Within r2SCAN meta-GGA, Al2 Ga1 In2 P5 [R3m] (+3.6% uniaxial strain along [1-100], other dimensions held) (remark: doubtful) is found to have an orientationally averaged electronic relative permittivity ε<sub>r</sub>,∞ of 8.815 and an orientationally averaged refractive index in the long-wavelength limit of 2.969. Al1 In2 N4 Sc1 [P3m1] was studied in DFT (PBE) (remark: doubtful), where its orientationally averaged electronic relative permittivity ε<sub>r</sub>,∞ equals 7.085. Measurements on unstrained AlN (zinc blende, F-43m) find an electronic permittivity of 4.2. Within DFT (PBE), AlN (aluminum nitride) [F-43m] (on the lattice of GaN) is found to have an orientationally averaged electronic relative permittivity ε<sub>r</sub>,∞ of 4.773. ordered Ge<sub>0.5</sub>Si<sub>0.5</sub>O<sub>2</sub> [Cmmm] (on the lattice of SnSiO4) was studied in DFT (PBEsol) (remark: doubtful), where its orientationally averaged electronic relative permittivity ε<sub>r</sub>,∞ equals 4.659. Within DFT (PBEsol), As1 Cs1 I2 Sr2 [P-6m2] (remark: doubtful) is found to have an orientationally averaged electronic relative permittivity ε<sub>r</sub>,∞ of 5.524 and an orientationally averaged refractive index in the long-wavelength limit of 2.350. Ag4 C1 Ge1 S6 [Cm] was studied in DFT (PBE) (remark: doubtful), where its orientationally averaged electronic relative permittivity ε<sub>r</sub>,∞ equals 6.915 and its orientationally averaged refractive index in the long-wavelength limit equals 2.630. O4 Sn1 Te1 [Cmmm] was studied in DFT (PBEsol), where its orientationally averaged electronic relative permittivity ε<sub>r</sub>,∞ equals 7.032. Measurements on unstrained ZnSe (F-43m) find a refractive index of 2.41 (infrared). Measurements on unstrained ZnSe (zincblende, F-43m) find an electronic permittivity of 6.2 (300 K). zinc-blende ZnSe [F-43m] (+2% biaxial strain in the (111) plane) was studied in DFT (PBE) (remark: doubtful), where its orientationally averaged electronic relative permittivity ε<sub>r</sub>,∞ equals 7.530 and its orientationally averaged refractive index in the long-wavelength limit equals 2.744.